DFT results

When a bismuth dopant on an antimony site (site 2 of 2) in B₅P₂AsSb₂ (R3m, No. 160) (1 out of 6) is calculated with GGA-PBEsol, the energy of substitution is 1.2 eV.
When a ruthenium dopant on a vanadium site in A15 V₃Si (1 out of 24) is calculated with OFR2 (remark: doubtful: it includes the strain energy of another functional's geometry), the energy of substitution is -1.0 eV.